Task: estimate the RPBE result for a cluster of 3 Ir atoms on the clean W termination of WC(0001) (unreacted with the surface) (remark: the same calculation in r2SCAN+rVV10 missed its lab check).
Answer: energy of the heaped or upright form less the flat-lying form 3.22 eV

Q: What does transition-state theory with Eckart tunneling on ωB97M-V//ωB97X-D3(BJ) give for the gas-phase silylation Si(CH3)3(N(CH3)2) + Si2H6 → CH3N(CH3)Si(CH3)2SiH3 + SiH3CH3 (remark: not checked against measurements)?
A: The log10 of the reaction efficiency k/k_coll at 100 °C in the high-pressure limit is -53.3, the log10 of the reaction efficiency k/k_coll at 200 °C in the high-pressure limit is -43.5, the log10 of the reaction efficiency k/k_coll at 300 °C in the high-pressure limit is -37.0 and the log10 of the reaction efficiency k/k_coll at 400 °C in the high-pressure limit is -32.5.

Q: What does HSE06 ΔSCF on r2SCAN+rVV10 geometries give for a surface O atom (bonded to Si, and to Ta of the adsorbate; 0.3 Å below the adsorbate-free surface's top heavy atom) beside the adsorbed product of the step O-TaCl4* + SiH4 → O-TaHCl3* + SiH3Cl (earlier: TaCl5 binds at O-H and loses Cl as HCl) on α-cristobalite SiO2(101) with 4.9 single silanols per nm² (coverage 0.61 per nm²) (remark: its lab check passed, but had no case like this; the product may have lower forms)?
A: The O 1s XPS binding energy referred to the vacuum level of the surface before adsorption and calibrated to a single measured peak is 537.63 eV and the O 1s BE shift from the substrate signal is -0.32 eV.

Task: estimate the a mean-field microkinetic model on rev-vdW-DF2 (worse than guessing on published processes) result for thermal ALD of Ru on Ru(0001) from Ru(cymene)(tmm), then CH3CH(CH3)OH (doses: 10 Pa for 2 s then 100 Pa for 10 s, with 5 s purges, cymene: p-cymene, tmm: trimethylenemethane) (remark: this model missed its lab check; the model has no sink for the precursor's carbon, so any that stays limits growth; no growth of Ru, with solid C favoured; that may be false, as this functional puts deposition too far uphill).
Answer: net number of Ru atoms deposited per unit area per cycle at 100 °C 0.00 atoms/nm², net number of Ru atoms deposited per unit area per cycle at 200 °C 0.00 atoms/nm², net number of Ru atoms deposited per unit area per cycle at 300 °C 0.00 atoms/nm² and net number of Ru atoms deposited per unit area per cycle at 400 °C 0.00 atoms/nm²

Task: estimate the HSE06 result for a V_Ga-V_P pair in Ga1 P1 (net charge -1, electron spin 1/2, roughly Cs local symmetry) (remark: this charge is never the stable one).
Answer: net unpaired spin on all gallium atoms combined 0.75 electrons and net unpaired spin on all phosphorus atoms combined 0.25 electrons

Task: estimate the r2SCAN+rVV10 result for the reaction SiMe2(tBu)(NMe2) → SiMe2(tBu)* + NMe2* (with further changes of bonds; SiMe2(tBu)(NMe2) = (tert-butyl)(dimethylamino)dimethylsilane) on amorphous HfO2 with 6.7 OH per nm² (1.19 nm² cell) (remark: one patch of a glass that a learned potential made; other bonds change too).
Answer: interatomic distance across the newly formed Si–O bond in the relaxed product 1.63 angstrom and interatomic distance across the newly formed N–Hf bond in the relaxed product 2.43 angstrom

Task: estimate the r2SCAN result for an O atom (bonded to 2 In and 1 Ga; to 2 In and 2 Ga without the defect; 2.96 Å from the defect) at interstitial H (charge +1; as a hydroxyl; nearest metals In at 2.4 Å, In at 2.6 Å, Ga at 2.7 Å, In at 3.1 Å and In at 3.3 Å) in amorphous mixed oxide of indium, gallium and zinc in the atomic proportions 2:2:1 (remark: not checked against measurements; a learned potential made the glass; includes a lasting rearrangement of the glass; without the cell's charged background, about 0.2 eV higher per unit of positive charge; with the core hole its sign may differ).
Answer: initial-state ΔBE(O 1s) vs. the O mean in the defect-free film -0.21 eV and O 1s binding energy shift without final-state effects, relative to the same atom in the absence of the defect -0.37 eV

Task: estimate the PBEsol result for the band of the antisymmetric N-H stretch of NH2 bonded to Si (2 modes per cell) at the reacting site after the step N-MoF5* + NH3 → N-MoF4(NH2)* + HF (earlier: MoF6 binds at N-H and loses F as HF; one surface proton had also moved) on β-Si₃N₄(0001) surface terminated with 6.0 NH₂ and 6.0 NH per nm² (cell area 1.5 nm²) (remark: not checked against measurements; the product may have lower forms; rough, from few k-points).
Answer: per-cell infrared absorption intensity summed over x and y in the surface plane 140 km/mol

Task: estimate the PBEsol result for an isolated Mo adatom on Mo(110) with in-surface Si at a concentration of 1/4 ML (remark: the same calculation in r2SCAN+rVV10 missed its lab check on metal adatoms; the added element's arrangement is assumed).
Answer: Eb of the adatom relative to the free atom (negative = bound) -5.543 eV

Task: estimate the r2SCAN result for a Na_Mg-Hᵢ pair in Mg1 O1 (lowest-energy structure taken separately for each charge) (remark: not checked against measurements).
Answer: minimum principal component of the elastic dipole tensor for q = 0 (positive = expansive) 5.0 eV, P2 (q = 0), elastic dipole tensor eigenvalue with P1 ≤ P2 ≤ P3 (positive for expansion) 9.6 eV and largest principal value of the elastic dipole tensor in charge state 0 (positive for lattice expansion) 10.4 eV

Q: What does ωB97M-V/SMD//B3LYP-D4 with no outer waters give for the aqueous conversion of [Au(C2H5NO2)(OH)(H2O)2]²⁺ (square planar, singlet, ligand bound by 1 amine N, protonated at carboxyl O) to [Au(C2H5NO2)(OH)(H2O)]²⁺ (square planar, singlet, ligand bound by 1 amine N and 1 carboxyl O, protonated at carboxyl O) (balanced by liquid water; ligand, in any protonation state: glycinate) (remark: not checked against measurements)?
A: The standard Gibbs free energy change at 25 °C is -0.7 kJ mol⁻¹.

Q: What does harmonic transition-state theory on r2SCAN+rVV10//rev-vdW-DF2 give for the reaction Co(acac)3* + H* → Co(acac)2* + Hacac* on Al/Co-terminated CoAl(110) (Hacac: acetylacetone (enol), acac: acetylacetonate) (remark: the same calculation in rev-vdW-DF2 missed its lab check on barriers; the energy of spin polarization is rev-vdW-DF2's; may be too high, as its change with spin is borrowed; a lower minimum lies just before the saddle; DFT didn't follow the whole path; the slab's lower magnetic state isn't used)?
A: The log10 of the forward rate constant in site⁻¹ s⁻¹ at 200 °C and unit coverages is -7.1, the log10 of the forward rate constant in site⁻¹ s⁻¹ at 300 °C and unit coverages is -3.6 and the log10 of the forward rate constant in site⁻¹ s⁻¹ at 400 °C and unit coverages is -1.0.

Task: estimate the rev-vdW-DF2//r2SCAN+rVV10 result for the reaction Hf(HCOO)* + 3 F* → Hf vacancy + HfF3(HCOO)(g) at a top Hf atom (originally bonded to 6 F) on amorphous HfF4 (1.39 nm² cell) (remark: not checked against measurements; one site of one small amorphous model).
Answer: energy change on desorption of the etch product 2.72 eV

Q: What does RPBE give for the asymmetric 104° (2 3̄ 5)/(1̄ 0 1̄) GB in MnP-type NiSi with interstitial O (MLIP stability rank 2/156 (rank 1 most stable), solute coverage 0.79 atoms/nm²) (remark: not checked against measurements; may depend on the cell's size)?
A: The segregation energy relative to the most stable site in bulk NiSi (negative if bound) is -2.59 eV.

Q: What does rev-vdW-DF2 give for an adlayer of ScCp on Al/Sc-terminated Al3Sc(111) (1.16 nm² cell) (remark: not checked against measurements)?
A: The mean formation energy per adsorbate at 0.9 per nm², against Sc(s), CH₄(g) and H₂(g) is 3.57 eV, the mean formation energy per adsorbate at 1.7 per nm², against Sc(s), CH₄(g) and H₂(g) is 3.55 eV, the mean formation energy per adsorbate at 2.6 per nm², against Sc(s), CH₄(g) and H₂(g) is 3.57 eV, the mean formation energy per adsorbate at 3.4 per nm², against Sc(s), CH₄(g) and H₂(g) is 3.58 eV, the mean formation energy per adsorbate at 4.3 per nm², against Sc(s), CH₄(g) and H₂(g) is 3.86 eV and the mean formation energy per adsorbate at 5.2 per nm², against Sc(s), CH₄(g) and H₂(g) is 4.09 eV.

Task: estimate the scalar-relativistic r2SCAN result for an isolated pair of neutral In and La atoms (lowest electronic state found, relative to the separate atoms) (remark: not checked against measurements).
Answer: interaction energy at a separation of 0.35 Å 9905.4 eV, interaction energy at a separation of 0.4 Å 6914.6 eV, interaction energy at a separation of 0.45 Å 4952.5 eV, interaction energy at a separation of 0.5 Å 3637.9 eV, interaction energy at a separation of 0.6 Å 2007.6 eV and interaction energy at a separation of 0.7 Å 1184.3 eV

Task: estimate the RPBE on r2SCAN geometries result for Li on Al's site in TiAl3 in I4/mmm (the lowest of the inequivalent sites, rich limits set by the pure elements or spontaneous vacancies, ignoring other compounds) (remark: not checked against measurements).
Answer: dissolution energy of Li from bulk Li (Ti-rich) 0.54 eV and dissolution energy of Li from bulk Li (Al-rich) 1.06 eV

Q: What does r2SCAN+rVV10 on rescaled PBEsol geometries give for the (6 5 -1) surface of NiAl in Pm-3m (unreconstructed, vicinal to (110)) (remark: not checked against measurements)?
A: The work function Φ is 4.75 eV.

Task: estimate the harmonic transition-state theory on optB88-vdW//rev-vdW-DF2 result for CH₃NH(ads) → CH₂NH(ads) + H(ads) on TiN(100) with mixed N/Ti termination (remark: the same calculation in rev-vdW-DF2 missed its lab check on barriers).
Answer: log10 k_fwd (s⁻¹) at 200 °C 2.6, log10 k_fwd (s⁻¹) at 300 °C 4.2, log10 k_fwd (s⁻¹) at 400 °C 5.4 and log10 of the reverse rate constant in s⁻¹ at 300 °C, per site at unit coverages 12.5

Task: estimate the LAK on r2SCAN geometries result for an H atom (neighbours Zn at 1.79 Å (which has 4 O), In at 2.43 Å (5 O); nearest O at 2.14 and 2.25 Å) with the most spin in its sphere at interstitial H (charge 0; as H on metal; nearest metals Zn at 1.8 Å, In at 2.4 Å, Zn at 2.5 Å, In at 2.9 Å and Ga at 3.2 Å) in low-density a-InGaZnO₄ model with ρ = 5.53 g·cm⁻³ (remark: a learned potential made the glass; this form is never the stable one in HSE06).
Answer: ¹H isotropic hyperfine coupling constant 1004 MHz, smallest-magnitude principal value of the ¹H hyperfine tensor 999 MHz, A_mid(¹H) (hyperfine principal value of intermediate magnitude) 1005 MHz and ¹H hyperfine coupling tensor principal component (largest in magnitude) 1008 MHz

Task: estimate the r2SCAN + T-matrix and Boltzmann transport result for a Zn_Sn center in cassiterite (SnO₂) (q = -2, defect density 1×10²⁰ cm⁻³, without phonon-carrier scattering) (remark: this method missed its lab check on dopants that give free carriers; the defect's scattering is probably a little low; the change in the bonds probably reaches beyond the atoms calculated).
Answer: ⟨τph-def⁻¹⟩ at 1.5 THz 0.82 ns⁻¹, ⟨τph-def⁻¹⟩ at 2 THz 2.5 ns⁻¹, ⟨τph-def⁻¹⟩ at 3 THz 19 ns⁻¹, ⟨τph-def⁻¹⟩ at 4 THz 37 ns⁻¹, ⟨τph-def⁻¹⟩ at 6 THz 59 ns⁻¹ and ⟨τph-def⁻¹⟩ at 8 THz 80 ns⁻¹

Q: What does B2GP-PLYP-D3(BJ)//ωB97X-D3(BJ) give for the gas-phase dissociation Rh(allyl)(CO) → Rh(allyl) + CO (remark: not checked against measurements)?
A: The bond cleavage energy at 0 K is 2.12 eV.

Q: What does optB88-vdW//r2SCAN+rVV10 give for the reaction O-H* + MoO2Cl2 → O-MoO2Cl* + HCl at a full inhibitor layer of benzenethiol (bound by PhSH + OH* → C6H5S* + H2O; 2.7 per nm²), less one molecule per cell, on a-Al₂O₃ with a surface OH coverage of 7.2 per nm² (1.11 nm² supercell) (remark: not checked against measurements; one patch of a glass that a learned potential made; the slab has a lower form)?
A: The transition-state energy relative to the separated reactants is 0.01 eV, the activation energy Ea referenced to the adsorbed state is 1.45 eV, the reaction energy from the separated reactants to the adsorbed products is -0.32 eV and the ΔE, separated reactants → separated products is -0.10 eV.

Q: What does HISS give for complex of one oxygen vacancy and 2 fluorine atoms near the a-HfO₂/a-InGa₃Zn₂O₈ interface (1.4 Å from interface 1 on the amorphous InGa₃Zn₂O₈ side) (remark: one site in one model; includes a wider rearrangement of the stack; not checked against measurements)?
A: The binding energy of 2 F relative to free atoms (positive = bound), in charge state 0 before and after is 8.67 eV and the total energy gain from adding 2 free F atoms, with the Fermi level at the bottom of the conduction band of amorphous InGa₃Zn₂O₈ is 8.67 eV.

Q: What does r2SCAN+rVV10 give for the reaction Si-H + HF → Si-F + H2 of one molecule with one Si-H bond in hydrogenated amorphous silicon carbon nitride (SiCN:H) with 39 at.% H (model composition Si₃₆N₂₂C₂₈H₅₄) (at one 1.5 Å bond picked as typical, with the attacked Si bonded to 1 H, 1 N and 2 C, and the leaving H to 1 Si, in the product) (remark: the glass is a bond-switching model)?
A: The Bader charge on the attacked Si atom is 2.97 e and the partial charge (Bader) on the molecule's F is -0.88 e.

Q: What does r2SCAN+rVV10 give for polar orthorhombic (Pca21) ZrO2 with Sc on 12.5% of the cation sites and compensating vacancies on 3.12% of the O sites (stress-free, one quasi-random Zr28Sc4O62 cell, lowest unconstrained path found for polarization reversal in 32 formula units) (remark: the polar phase is strongly distorted)?
A: The average volume per cation in the transition-state structure is 33.64 Å3 and the computed Eg (at the transition state) is 4.21 eV.

Q: What does optB88-vdW//rev-vdW-DF2 give for cyclo[C(CHCH₃)CHCHCHCH]* → cyclo[C(CHCH₃)CCHCHCH]* + H* on the Si-terminated (111) surface of NiSi₂ (remark: not checked against measurements)?
A: The energy change of the surface reaction, each species adsorbed on its own is 0.56 eV.

Task: estimate the rev-vdW-DF2 result for the elementary step Rh(CH₂CHCH₂)* + * → Rh* + CH₂CHCH₂* on Rh(211) (remark: this method missed its lab check; no saddle was found on the path).
Answer: barrier along the proposed path, relative to the adsorbed reactant 0.05 eV

Q: What does r2SCAN give for an O atom (bonded to 4 Zn; 2.64 Å from the defect) at an O vacancy (charge +2; the missing O was bonded to 4 Zn; nearest metals Zn at 2.1 Å, Zn at 2.3 Å, Zn at 2.3 Å, Zn at 2.4 Å and Zn at 2.9 Å) in non-crystalline Ga-Zn oxide of metal composition Ga:Zn = 1:5 (remark: such values missed their lab check; a learned potential made the glass)?
A: The nuclear quadrupole coupling constant C_Q of ¹⁷O is 3.11 MHz and the asymmetry ηQ of the quadrupole coupling tensor is 0.74.

Q: What does B2GP-PLYP-D3(BJ)//ωB97X-D3(BJ) give for gaseous MoEtCl⁻ (sextet, rearranged, anion of: chloro(ethyl)molybdenum)?
A: The relative electronic energy of the quartet state (sextet = 0) is 0.46 eV.

Q: What does CCSD(T)//ωB97X-D3(BJ) give for YCl₂⁻ formation by electron attachment to gas-phase YHCl₂ with loss of a neutral hydrogen atom (remark: not checked against measurements)?
A: The thermochemical onset at 0 K is 1.38 eV.

Q: What does r2SCAN with semicore states give for a Ga atom (bonded to 4 O at 1.84 to 1.89 Å) (the lower in coupling of 2 such) in non-crystalline In-Ga oxide of metal composition In:Ga = 1:1 (quenched structure 4, no defects) (remark: such values missed their lab check; a learned potential made the glass)?
A: The ⁷¹Ga NMR quadrupolar coupling parameter C_Q is -21.5 MHz.